Task: estimate the a photovoltaic cell's simulation (drift-diffusion, with HSE06's gap and AMSET on r²SCAN's bands) result for Cu₁₀In₄Ga₅AlS₂₀ (P1).
Answer: cell efficiency under the laser at 638 nm 55.0 %, fill factor under the laser at 638 nm 81 %, short-circuit current per watt under the laser at 638 nm 500 mA/W and open-circuit voltage under the laser at 638 nm 1.35 V

Task: estimate the a photovoltaic cell's simulation (drift-diffusion, with HSE06's gap and AMSET on r²SCAN's bands) result for ZnGaAlAs₂Se (Pmn2₁).
Answer: cell efficiency under the laser at 638 nm 46.8 %, fill factor under the laser at 638 nm 81 %, short-circuit current per watt under the laser at 638 nm 424 mA/W and open-circuit voltage under the laser at 638 nm 1.36 V